Calculations on a cobalt-for-gallium substitution in ordered Ga0.25Al0.75P (space group P-43m) (chemically ordered alloy, elemental reservoirs (Δμi = 0 for all species)) with r²SCAN with HSE06 band edges (remark: not checked against measurements) yield a defect formation energy at mid-gap of 1.60 eV and a q minimizing the formation energy E_f(q) at EF = Eg/2 above the VBM of -1 e.